Cd15SnTe16 (space group No. 217) by r2SCAN+rVV10 -> heat of formation -0.47 eV atom⁻¹
BaGa2Se4 (space group No. 66) by DFT-r2SCAN -> heat of formation -1.28 eV atom⁻¹
MgVO2 (space group No. 83) by DFT-HSE06 -> heat of formation -2.63 eV atom⁻¹
NaSrSb (space group No. 216) by r2SCAN+rVV10 -> heat of formation -0.96 eV atom⁻¹